HISS run on regular Hf atom (as a self-trapping site) near the interface of La-doped HfO2/SiO2 on Si(001), 0.7 Å into the amorphous HfO2 from interface 2, the first interface of SiO2 with HfO2, at a site bonded to 5 O, Fermi level at the VBM of Si (remark: one site in one model; not checked against measurements) finished: formation energy from the neutral site as built, charge 0 = 0.00 eV